hexagonal RuRh3 [P63/mmc] | LDA (remark: doubtful: it includes the strain energy of another functional's geometry) | enthalpy of formation 0.1 eV atom⁻¹